DFT results

| crystal | system | method | remark | activation barrier relative to the adsorbed state [eV] | E_TS − E(separated reactants) [eV] |
|---|---|---|---|---|---|
| methylated amorphous SiO2 (a model of SiOCH), with 2.8 Si-CH3 and 1.4 OH per nm² | reaction OH* + MeSO3H → O3SMe* + H2O (MeSO3H = methanesulfonic acid), 1.45 nm² cell | optB88-vdW//r²SCAN+rVV10 | r2SCAN+rVV10 missed its lab check on barriers; a higher saddle may lie on the way; a lower path may exist; one patch of a glass that a learned potential made; the saddle covers only part of the step; the slab may have a lower form | 0.99 | -0.11 |